Computed values

| crystal | case | theory | remark | result |
|---|---|---|---|---|
| Tl–Bi pair (neutral atoms, isolated) | lowest-energy state found, with respect to the isolated atoms | scalar-relativistic Hartree-Fock | not checked against measurements; lacks spin-orbit coupling, which matters here | V(r = 2 Å) 7.775 eV; V(r = 2.2 Å) 3.414 eV; V(r = 2.4 Å) 1.368 eV; V(r = 2.6 Å) 0.421 eV |
| As–Tc pair (neutral atoms, isolated) | lowest-energy state found, with respect to the isolated atoms | scalar-relativistic CCSD(T) | not checked against measurements | V(r = 1 Å) 161.4 eV; V(r = 1.1 Å) 103.1 eV; V(r = 1.3 Å) 41.08 eV; V(r = 1.4 Å) 25.16 eV; V(r = 1.5 Å) 14.65 eV; V(r = 1.6 Å) 7.863 eV |
| fluorinated monoclinic HfO2(001), with 7.6 bridging F per nm² | recoil ejection of F from the surface, kick 25° from the outward normal at a random open azimuth to the F atom, which has 2 F-Hf bonds to the surface and is outermost, 1.06 nm² cell at 0 K, one trajectory after a recoil of 9.732 eV | r2SCAN molecular dynamics | the fragment may still share charge with the slab where its flight was stopped | potential energy gained by the system at time 6.46 fs 1.22 eV; potential energy gained by the system at time 12.52 fs 2.80 eV; potential energy gained by the system at time 19.29 fs 4.06 eV; potential energy gained by the system at time 28.14 fs 5.09 eV; potential energy gained by the system at time 37.97 fs 5.77 eV; potential energy gained by the system at time 47.07 fs 6.14 eV |
| amorphous SiO2 with 4.1 OH per nm², carrying the product of O-H* + Ru(dmpd)2 → O-Ru(dmpd)* + Hdmpd | reaction Ru(dmpd)* + H2 → RuH(dmpd)* + H* (with that H on an atom that held the fragment), 1.45 nm² cell, gas at 10 Pa | transition-state theory on r2SCAN+rVV10 | not checked against measurements; one patch of a glass that a learned potential made; the precursor's own reaction is doubtful; the product can fall back, so it assumes a further step that takes 1 s; the slab has a lower form | log10 of the net rate per site in s⁻¹ at 150 °C, for this reaction in the absence of competing ones -10.4; log10 of the net rate per site in s⁻¹ at 250 °C, for this reaction in the absence of competing ones -10.5; log10 of the net rate per site in s⁻¹ at 350 °C, for this reaction in the absence of competing ones -10.5; log10 of the net rate per site in s⁻¹ at 450 °C, for this reaction in the absence of competing ones -10.5 |